Calculated properties

Q: What does GGA-PBEsol give for Pb2La6HO (space group #225)?
A: The net magnetic moment μ is 0.00 μB per atom.

Task: estimate the r2SCAN meta-GGA result for PbCa3S (space group #221).
Answer: net magnetic moment μ 0.00 μB per atom